Computed values

* carborundum (SiC) (space group P3m1), +2% uniaxial strain parallel to [1-100]: B1WC calculated band gap 2.6 eV; vs experimental value: unstrained SiC (3C): band gap 2.3 eV (indirect; same value listed for 0 K and room temperature)